Simulation summary

Crystal & Case & Theory & Cd–N(ligand amine) distance (mean) [angstrom] & Mean bond length from Cd to the ligand's alcohol OH [Å] & Mean bond length ⟨Cd–O$_{w}$⟩ [angstrom] & Number of H-bonds donated to outer-shell waters & Number of HOH···solute hydrogen bonds from the outer waters \\
\hline
aqueous [Cd(C2H7NO)(H2O)4]²⁺ & octahedral, singlet, ligand bound by 1 alcohol OH and 1 amine N, protonated at coordinated alcohol O; ligand, in any protonation state: ethanolamine & B3LYP-D4/C-PCM with 12 explicit outer waters & 2.292 & 2.451 & 2.360 & 10 & 5 \\